| Compound | Case | Theory | Remark | Maximum energy along the proposed reaction path, relative to the gas-phase reactant [eV] |
|---|---|---|---|---|
| the reaction ZnBr2* → ZnBr* + Br* on Mo(110) | - | r2SCAN+rVV10//rev-vdW-DF2 | the same calculation in rev-vdW-DF2 missed its lab check; no saddle, as the path falls straight to the products; a reactant or product has no intact minimum | -3.08 |
| dissociation of adsorbed O2 into 2 O adatoms on Ru(0001) at an acetylacetonate coverage of 1.9 nm⁻² | 1.59 nm² cell, acac: acetylacetonate | rev-vdW-DF2 | this method missed its lab check on clean surfaces' barriers; any barrier to entering the layer is left out; no saddle, as the path falls straight to the products | -2.28 |